At the PET-OMat-S (machine-learned potential) level, Au4P4PbSi [Amm2] shows a min. optical phonon freq. at Γ (imag. as negative) of -50.77 cm-1.
At the PBEsol level, BiLa2Sb3 [Aem2] (ε_biax = -1% in the (001) plane) (remark: doubtful) shows a density of states within about 0.4 eV of the Fermi energy of 0.430 states/eV per atom and an E_strained − E_unstrained of 2.102 meV atom⁻¹.
At the PET-OMat-S (machine-learned potential) level, CSi6Sn [R3m] shows a bulk modulus K of 90 GPa.
According to rigid-ion Morse (force field), Ba2O6TiZr [Pmm2] (-0.8% [100] uniaxial strain) (remark: doubtful) has an E_strained − E_unstrained of 0.734 meV atom⁻¹ and a uniaxial stress σ (positive in tension) of -2.156 GPa.
At the PW91 level, O2Sc2Se [I4/mmm] (remark: doubtful: it includes the strain energy of another functional's geometry) shows a formation energy per atom of -2.93 eV/atom.
At the HSE06@PBE level, C5HfN8 [I-4] shows a theoretical E_gap of 2.19 eV.
At the PBE level, Al3In3N8Sc2 [Cmm2] ([100]–[001] shear strain: +2.25%) shows an average nearest-neighbour interatomic distance of 2.015 Å, a minimum first-shell distance around In of 2.160 Å and a maximum distance from In to its first-shell neighbors of 2.192 Å.
At the PBE+D3(BJ) level, VSe2 (vanadium diselenide) [P-3m1] shows a density of states within about 0.4 eV of the Fermi energy of 0.630 states/eV per atom and a maximum local spin moment of 0.476 Bohr magnetons.
At the PBEsol level, Cd2MgO4Zn [P3m1] shows a formation energy per atom of -1.51 eV/atom.
According to PBE, Mn6IrPd [P-6m2] has a unit cell dimension a of 5.197 Å, a lattice constant c of 4.029 Å, a density of 11.07 g cm⁻³, an average nearest-neighbour interatomic distance of 2.429 Å, a minimum first-shell distance around Ir of 2.589 Å and a maximum distance from Ir to its first-shell neighbors of 2.602 Å.
According to PET-OMat-S (machine-learned potential), IrSn2 [Fm-3m] (at a pressure of 2 GPa) (remark: without LO-TO splitting) has a maximum zone-center phonon frequency (no LO-TO splitting) of 145 cm-1.
At the CHGNet 0.3.0 (machine-learned potential) level, Ta2O5 (tantalum pentoxide) [Cmmm] (-2% [010] uniaxial strain) shows an E_strained − E_unstrained of 4.089 meV atom⁻¹ and a uniaxial stress σ (positive in tension) of -4.746 GPa.
According to PBE, GaSb (gallium antimonide) has an empirically predicted hardness HV of 4.387 GPa, a speed of sound (longitudinal, polycrystalline) of 3.970 km/s, a S-wave velocity of the polycrystalline material of 2.341 km/s and a θD from elastic constants of 248.6 K. When GaSb (F-43m) is measured, the Knoop hardness is 450 kgf/mm², or 4.41 GPa (25 g load, orientation-dependent), the longitudinal speed of sound is 4.3 km/s, the transverse speed of sound is 2.52 km/s and the Debye temperature is 266 K.
According to RPBE, Ni [Fm-3m] (started as Fmmm) has a magnetic moment per atom of 0.66 μB per atom. Experiment gives it a saturation moment per atom of 0.606 μB (extrapolated to 0 K).
According to LDA, TlBiS2 [R-3m] (-3.6% uniaxial strain along [11-20]) has a min. optical phonon freq. at Γ (imag. as negative) of 51.35 cm-1.
According to PBE, AlC6Ta8Ti [P-6m2] (-2% [11-20] uniaxial strain) (remark: doubtful: the cells may differ in a second way, such as a distortion that only some of them made, so their differences needn't come from the stated change) has an average nearest-neighbour interatomic distance of 2.276 Å and a minimum first-shell distance around Ti of 2.950 Å.